Calculated properties

crystal; symmetry; method; bulk modulus K [GPa]
C3Hf2Nb; P-3m1, #164; r²SCAN; 269
BeLiN4PSn; Pc, #7; r²SCAN; 164